Calculated properties

crystal; symmetry; system; functional; remark; result
ordered In0.4Al0.6Sb; Cm; neutral interstitial In (In_i), 30-atom supercell; PBE+D3; -; "calculated widest gap near the Fermi level 0.309 eV; calculated gap between filled and empty levels 0.000 eV"
Nb2CN; P3m1; -; PBE; -; density of states within about 0.4 eV of the Fermi level 0.613 states/eV per atom
rock-salt PbSe; Fm-3m; (001) surface, 12.4-Å-thick slab; r2SCAN; -; ionization energy 4.69 eV
MgScAlO4; R3m; (11-20) surface, 6.5-Å-thick slab; PBE; -; ionization energy 5.76 eV
ordered Sn0.125Si0.375Ge0.5; I-42m; neutral interstitial Sn (Sn_i), relative to the pure elements, supercell of 32 atoms; PBE; doubtful: it includes the strain energy of another functional's geometry; defect formation energy 4.37 eV
Cs2PdHgI5Cl; Fmm2; -; PW91; -; mean electron mass 0.42 m_e
ordered Cd0.5Hg0.5S0.5Se0.5; R3m; (11-20) surface, 8.5-Å-thick slab; PBEsol; -; surface energy 0.28 J/m2
TaWC; P3m1; (11-20) surface, 7.7-Å-thick slab; LDA; -; work function 4.26 eV
Fe3Pt; -; thin film exposing the (111) face, thickness t ≈ 9 Å; PBE; -; work function 4.81 eV
Ni3Fe; -; thin film exposing the (111) face, around 10 angstroms thick, outermost nickel swapped out for palladium; PBE; doubtful; spin polarisation near the Fermi level -54.52 %
Bi2O3; R-3c; (0001) surface, 4.6-Å-thick slab; r2SCAN; -; ionization energy 4.76 eV
ScAlO3; R3c; Ge-on-Al substitution (Ge_Al), 1-in-8 replacement; LDA; doubtful: it includes the strain energy of another functional's geometry; substitution energy 6.19 eV
Mg5In; P-62m; (10-10) surface, 14.4-Å-thick slab; r2SCAN; -; work function 3.51 eV
Cu2Zn; I4/mmm; (100) surface, 6.6-Å-thick slab; WC; -; density of states within about 0.2 eV of the Fermi level 0.352 states/eV per atom
NaLiCa6N2; P-6m2; -; r2SCAN; doubtful: it includes the strain energy of another functional's geometry; energy of formation -0.51 eV/atom
BaMg2Pb2; P4/nmm; -; PBE; doubtful: it includes the strain energy of another functional's geometry; energy of formation -0.36 eV/atom